{"compound": "trigonal F6MnSr", "space_group": "P312, no. 149", "method": "WC", "largest spin moment on one atom [μB]": 2.675}